According to LAK on r²SCAN geometries, an O atom (bonded to 2 In and 1 Ga; 3.30 Å from the defect) at an O vacancy (charge 0; the missing O was bonded to 3 In and 1 Ga; nearest metals In at 1.7 Å, In at 2.2 Å, Ga at 2.2 Å, In at 2.3 Å and Ga at 3.5 Å) in amorphous InGaZnO₄ (remark: such values missed their lab check; a learned potential made the glass; it may ionize in a larger cell) has an electric quadrupole coupling constant C_Q of the O-17 nucleus of 4.35 MHz.